First-principles data

Formula & Symmetry & Method & Result & expt. \\
\hline
Co$_2$Ge$_2$K & I4/mmm & r2SCAN & ρ 5.18 g/cm³; energy relative to competing phases 166 meV atom⁻¹; cohesive energy of the solid 3.60 eV per atom; DOS at E$_F$ 0.61 per eV per atom & - \\
K3CuSnSi3 & Pmn21 & r2SCAN & ρ 2.62 g/cm³; energy relative to competing phases 41 meV atom⁻¹; cohesive energy of the solid 3.10 eV per atom & - \\
B$_2$F$_{14}$SbY & C222$_1$ & r2SCAN & ρ 2.72 g/cm³; energy relative to competing phases 17 meV atom⁻¹; cohesive energy of the solid 4.88 eV per atom & - \\
C$_2$InTa$_3$ & P6$_3$/mmc & r2SCAN & ρ 13.51 g/cm³; cohesive energy of the solid 7.48 eV per atom; DOS at E$_F$ 0.107 per eV per atom & - \\
ordered Zr$_{0.5}$Ti$_{0.5}$O$_2$ & P2 & r2SCAN & ρ 4.98 g/cm³; cohesive energy of the solid 7.11 eV per atom & Zr0.5Ti0.5O2 (orthorhombic, Pbcn): density 5.15 g/cm³ (theoretical density from unit cell) \\
(H$_3$O)Ti$_2$O$_3$(HF)F$_3$·2H$_2$O & P$\bar{1}$ & r2SCAN & ρ 2.36 g/cm³; energy relative to competing phases 60 meV atom⁻¹; cohesive energy of the solid 4.41 eV per atom & - \\
Hg$_4$Mg$_8$O$_{11}$Ti$_8$ & P$\bar{3}$m1 & r2SCAN & ρ 6.70 g/cm³; energy relative to competing phases 48 meV atom⁻¹; cohesive energy of the solid 4.80 eV per atom; DOS at E$_F$ 0.23 per eV per atom & - \\
CoSi$_3$Tb & I4mm & r2SCAN & ρ 6.48 g/cm³; energy relative to competing phases -6 meV atom⁻¹; DOS at E$_F$ 0.29 per eV per atom & - \\
O$_4$PtS & P4$_2$/m & r2SCAN & ρ 5.86 g/cm³; energy relative to competing phases -32 meV atom⁻¹; cohesive energy of the solid 4.32 eV per atom & - \\
BaInAlO4 & P63 & r2SCAN & ρ 4.89 g/cm³; energy relative to competing phases 79 meV atom⁻¹; cohesive energy of the solid 5.43 eV per atom & - \\
BaPd & Pm$\bar{3}$m & r2SCAN & ρ 6.97 g/cm³; energy relative to competing phases 78 meV atom⁻¹; cohesive energy of the solid 3.58 eV per atom; DOS at E$_F$ 0.05 per eV per atom & - \\
RbSc15O4 & P-6m2 & PBEsol & ρ 3.58 g/cm³; energy relative to competing phases 91 meV atom⁻¹ & - \\
NbPd & P4/mmm & r2SCAN & ρ 10.28 g/cm³; cohesive energy of the solid 5.57 eV per atom; DOS at E$_F$ 0.792 per eV per atom & - \\
Ba4Sb2Te & Cc & r²SCAN+rVV10 & ρ 5.37 g/cm³; energy relative to competing phases -47 meV atom⁻¹; cohesive energy of the solid 4.01 eV per atom & - \\
GePd$_5$Tl$_2$ & Pbam & r2SCAN & ρ 12.41 g/cm³; cohesive energy of the solid 3.86 eV per atom; DOS at E$_F$ 0.357 per eV per atom & - \\
Bi$_2$OY$_3$ & P4/nmm & r2SCAN & ρ 7.60 g/cm³; energy relative to competing phases 31 meV atom⁻¹; cohesive energy of the solid 5.09 eV per atom; DOS at E$_F$ 0.25 per eV per atom & - \\